{"formula": "GaInO₄Zn", "sg": "No. 10", "case": "Fᵢ-Mg_Zn complex, with its cations ordered, net spin 2 μB at charge +1 and 1 μB at charge 0, in a metastable form at charge 0", "xc": "HSE06 + one-dimensional multiphonon theory", "remark": "the same atoms are lower as another defect; the spin is unsure; the carrier changes its orbital on the way; from an extrapolated curve; other routes probably dominate; such values missed their lab check badly, and real capture can be far faster", "direct MPE hole capture cross section at 150 K (initial charge 0) [cm²]": 3.3e-19, "direct MPE hole capture cross section at 450 K (initial charge 0) [cm²]": 6.6e-18, "hole capture coefficient C_p at 300 K by direct multiphonon capture, initial charge state 0 [cm³/s]": 2.1e-11, "activation energy of the hole capture cross section near 300 K for charge state 0 [eV]": 0.07}
{"formula": "zinc-blende CdTe", "sg": "F-43m", "case": "vacancy of Te, net spin 1 μB at charge +1 and 0 μB at charge 0", "xc": "HSE06 + one-dimensional multiphonon theory", "remark": "one charge is never the lowest (negative U); one vibration describes it poorly; such values missed their lab check badly, and real capture can be far faster", "electron capture cross-section σ_n at 150 K via direct multiphonon emission, defect charge q = +1 before capture [cm²]": 1.3e-13, "direct MPE hole capture cross section at 300 K (initial charge 0) [cm²]": 1.9e-14, "direct MPE hole capture cross section at 150 K (initial charge 0) [cm²]": 3.7e-14, "direct MPE hole capture cross section at 450 K (initial charge 0) [cm²]": 1.3e-14, "hole capture coefficient C_p at 300 K by direct multiphonon capture, initial charge state 0 [cm³/s]": 2.6e-07, "activation energy of the hole capture cross section near 300 K for charge state 0 [eV]": -0.02}
{"formula": "4H-SiC", "sg": "P63mc", "case": "B on C's site next to a vacancy of Si, on the hexagonal site of Si and the quasi-cubic site of C, net spin 1 μB at charge +2 and 0 μB at charge +1, in a metastable form at charge +1", "xc": "HSE06 + one-dimensional multiphonon theory", "remark": "it has rearranged away from the named sites; a lower state was found; one charge is never the lowest (negative U); the same atoms are lower as another defect; other routes probably dominate; such values missed their lab check badly, and real capture can be far faster", "direct MPE hole capture cross section at 150 K (initial charge +1) [cm²]": 1.3e-24, "direct MPE hole capture cross section at 450 K (initial charge +1) [cm²]": 4.4e-23, "hole capture coefficient C_p at 300 K by direct multiphonon capture, initial charge state +1 [cm³/s]": 9.8e-17, "activation energy of the hole capture cross section near 300 K for charge state +1 [eV]": 0.08}